Calculated properties

hexagonal Na3Sb, biaxially strained by +0.75% in the (0001) plane / PBEsol / wavenumber of the lowest-lying optical phonon at the Brillouin zone centre (negative if imaginary) 46.11 1/cm
ordered Zr0.5Ti0.5Si2 in Pmmn, +3% biaxial strain parallel to (010), zero out-of-plane strain / r2SCAN / DOS near EF (about ±0.4 eV) 0.273 states/eV per atom / E_strained − E_unstrained 23.74 meV per atom / avg. in-plane stress (+ = tension) 7.818 GPa